Calculated properties

Compound, Case, Method, Remark, "Slab excess energy over the equally strained bulk, divided by the combined area of both faces [J m⁻²]", Total energy minus that of the strain-free bulk P21/c structure [meV per cation], Unsigned vacuum potential jump ΔV_vac between opposite faces [eV]
isolated slab with 8 metal-atom layers built from bulk P42/nmc HfO2 in the (100) orientation, "-1.5% biaxially strained bare slab, indexed to a 3.6 × 3.6 × 5.2 Å cell", r2SCAN+rVV10, "not checked against measurements; the film left that phase as it relaxed, and what it became depends on the search", 1.647, 601.7, 0.00